Q: What does transition-state theory on ωB97M-V//r2SCAN+rVV10 give for the etch step H(g) → H (on its neighbour C), with the surface's C-C parted (the first reaction of H• near the C-C back bond of (*C)2(*CH)CH) on 2×1 dimer-reconstructed diamond(100) surface, one H per dimer atom (1.01 nm^2 surface supercell) (remark: r2SCAN+rVV10 missed its lab check on barriers; another bond may react more easily; semilocal DFT tends to lower or remove radicals' barriers)?
A: The log10 of the rate in s⁻¹ at which a free site reacts over the barrier with the gas at 1 Torr, 25 °C is -26.4, the log10 of the rate in s⁻¹ at which a free site reacts over the barrier with the gas at 1 Torr, 250 °C is -13.1 and the log10 of the rate in s⁻¹ at which a free site reacts over the barrier with the gas at 1 Torr, 600 °C is -6.0.

Task: estimate the ωB97M-V/SMD//B3LYP-D4 with no outer waters and a literature proton hydration energy result for the dissociation of aqueous [La(C₂H₅O₇P₂)(H₂O)₅] into H⁺ and [La(C₂H₄O₇P₂)(H₂O)₅]⁻ (ligand, in any protonation state: 1-hydroxyethane-1,1-diphosphonate) (remark: this method missed its lab check; the method's mean absolute error on like measurements is 4.1 log units).
Answer: acid dissociation constant (pKa) at 25 °C 9.7 and standard reaction Gibbs energy at 25 °C 55.3 kJ/mol

Q: What does r2SCAN give for a Zn atom (bonded to 4 O; 3.79 Å from the defect) at an O vacancy holding two H (charge +2; as one H on metal and a hydroxyl; the missing O was bonded to 1 In, 1 Ga and 2 Zn; nearest metals Ga at 1.9 Å, Zn at 2.0 Å, In at 2.6 Å, Ga at 3.3 Å and Zn at 3.5 Å) in amorphous mixed oxide of indium, gallium and zinc in the atomic proportions 1:1:4 (remark: not checked against measurements; a learned potential made the glass; the structure isn't a minimum in HSE06; without the cell's charged background, about 0.2 eV higher per unit of positive charge; with the core hole its sign may differ)?
A: The initial-state contribution to the Zn 1s binding energy shift from the average over Zn atoms in the defect-free film is 0.20 eV and the Zn 1s binding energy shift in the initial-state approximation, relative to the same atom without the defect is -0.02 eV.

Q: What does HSE06 give for an Y atom occupying a Zr lattice site next to a Ti atom occupying a Zr lattice site in monoclinic ZrO₂ (charge 0, spin 1/2, about C1 symmetry, nucleus: O with 1 Ti at 1.86 Å, 1 Zr at 2.14 Å and 1 Y at 2.47 Å, 2.33 Å from the atom with the most spin) (remark: a lower, rearranged state exists)?
A: The principal component of A(¹⁷O) with the smallest absolute value is 2.87 MHz, the intermediate-magnitude principal value of the ¹⁷O hyperfine tensor is 4.07 MHz, the largest-magnitude principal value of the ¹⁷O hyperfine tensor is -99.5 MHz and the core contribution to the ¹⁷O Fermi contact term is 30.1 MHz.

Q: What does r2SCAN+rVV10//rev-vdW-DF2 give for Al–Cl bond cleavage in surface-bound Al(N(CH₃)₂)2Cl, giving adsorbed Al(N(CH₃)₂)2 and adsorbed Cl, on Al-terminated D023 ZrAl₃(110) (remark: the same calculation in rev-vdW-DF2 missed its lab check)?
A: The forward barrier Ea,fwd, referenced to the adsorbed reactant is 0.35 eV and the apparent activation barrier, referenced to the gas-phase reactant is -2.84 eV.

Q: What does RPBE give for Fe-doped Cu Σ5 (310)[001] symmetric tilt grain boundary (fcc) (area per solute atom of 0.81 nm²) (remark: only its sign in r2SCAN was checked against measurements)?
A: The change in ideal work of separation per segregant atom, Rice-Wang thermodynamic model, segregant at its most favourable site on either fracture surface (negative if embrittling) is 0.01 eV.

Q: What does r2SCAN ΔSCF on r2SCAN+rVV10 geometries give for a C atom (in C8H24N4Ta; bonded to 3 H and N; one of 8 alike) of the adsorbed product of the step O-H* + Ta(NMe2)5 → O-Ta(NMe2)4* + HNMe2 on hydroxyl-covered hexagonal La₂O₃(0001) bearing 10.0 OH groups per square nanometer (surface coverage 0.83 nm⁻²) (remark: its lab check passed, but had no case like this; one of several forms of this termination; the surface is metastable, as it has a lower form; the product may have lower forms; a little less sure, as it converged slowly)?
A: The C 1s BE (vs. E_vac of the adsorbate-free surface, one-point calibration to experiment) is 289.34 eV.

Task: estimate the LAK on r2SCAN geometries result for an O atom (bonded to 2 Ga and 1 Zn; 3.27 Å from the defect) at interstitial H (charge -1; as H on metal; nearest metals Zn at 1.6 Å, Zn at 1.7 Å, Zn at 2.8 Å, Ga at 3.0 Å and Zn at 3.1 Å) in Ga-Zn-O in the amorphous phase (Ga:Zn at. ratio 2:1) (remark: such values missed their lab check; a learned potential made the glass; usually not the lowest form at this charge).
Answer: C_Q(¹⁷O) 4.71 MHz